Simulation summary

| Formula | Space group | Case | Functional | Remark | γ_surf [J/m^2] |
|---|---|---|---|---|---|
| YTaO4 (001) surface | P2_1, #4 | 16.1 Å slab | MACE-MPA-0+D3(BJ) (machine-learned potential) | - | 2.1 |
| Pb6S5Se (10-10) surface | P-3m1, #164 | 10.9 Å slab | DFT (PBEsol) | - | 0.5 |
| RbSbF6 | R-3 | (11-20) surface, 15.5 Å film | DFT (PBEsol) | - | 0.1 |
| w-BN (10-10) surface | P6_3mc, #186 | 8.8 Å slab | DFT (PBEsol) | - | 2.3 |
| L12 PtAu3 (111) surface | - | 7.0 Å slab | EAM (force field) | - | 0.6 |
| Sb2InP3 (11-20) surface | P-6m2, #187 | 6.9 Å slab | r2SCAN+D3(BJ) | doubtful: it includes the strain energy of another functional's geometry | 0.3 |
| PdIn (110) surface | Pm-3m, #221 | 11.5 Å slab | DFT (PBEsol) | - | 1.0 |
| NbWGe2Si2 (100) surface | C2/m, #12 | 16.3 Å slab | r2SCAN+rVV10 | doubtful: it includes the strain energy of another functional's geometry | 2.0 |
| Hf3TiC4 (110) surface | P4/mmm, #123 | 9.1 Å slab | DFT (PBEsol) | - | 1.9 |
| CsCl-type LiHg (110) surface | - | 6.9 Å slab | DFT (PBEsol) | - | 0.6 |
| TiGeO4 (001) surface | P-42_1m, #113 | 5.9 Å slab | rigid-ion Morse (force field) | - | 1.7 |
| Na2PbO2 (010) surface | P2_12_12_1, #19 | 10.1 Å slab | MACE-MPA-0+D3(BJ) (machine-learned potential) | - | 0.8 |